First-principles data

crystal, symmetry, method, result, measured
IrMgPtSi2, No. 129, GGA-PBEsol, density 9.75 g cm⁻³; total DOS at the Fermi energy 0.33 per eV per atom, -
rhodium(III) oxide (Rh2O3), No. 167, r²SCAN, density 7.97 g cm⁻³; E_compound − E_competing phases 7 meV/atom; crystal binding energy relative to isolated atoms 4.77 eV atom⁻¹, "density = 8.2 g/cm³ (hexagonal, 298 K)"